Computed values

| compound | space group | system | theory | remark | equilibrium activation energy of diffusion by Sc vacancies, from its most stable site (Sc-rich) [eV] | equilibrium activation energy of diffusion by Al vacancies, from its most stable site (Sc-rich) [eV] | equilibrium activation energy of diffusion by Sc vacancies, from its most stable site (Al-rich) [eV] | equilibrium activation energy of diffusion by Al vacancies, from its most stable site (Al-rich) [eV] |
|---|---|---|---|---|---|---|---|---|
| Sc-Al compound ScAl | No. 221 | dissolved Ca, chemical-potential range limited by precipitation of the pure elements or by vacancies forming spontaneously, without other compounds as competing phases | PBEsol on r²SCAN geometries | the same calculation in r2SCAN missed its lab check; this route is in doubt | 2.97 | 3.58 | 2.03 | 6.38 |